Computed values

Q: What does RPBE give for Mg diffusion along the bcc Mo Σ3[1-10](112) STGB (remark: the same calculation in r2SCAN missed its lab check)?
A: The energy of the segregated solute minus that at its most stable site in bulk Mo is 0.00 eV.

Q: What does RPBE give for nitrogen interfacial diffusion at the coincidence-lattice interface of Mo(110) against Ti-terminated TiN(111) (14:13 coincidence cell, rotation angle 0.8°, TiN strained by 0.2% and -2.7%) (remark: the same calculation in r2SCAN missed its lab check; an idealized interface)?
A: The energy of the segregated solute minus that at its most stable site in bulk Mo is -2.59 eV.

Q: What does r2SCAN+rVV10 give for H diffusion along the coincidence interface of Mo(110) with two sheets of graphene (coincidence lattice of 16:22 surface meshes, azimuthal rotation 6.2°, graphene strained by -0.1% and -2.6%) (remark: the same calculation in r2SCAN missed its lab check; an idealized interface)?
A: The energy of the segregated solute minus that at its most stable site in bulk Mo is -1.03 eV.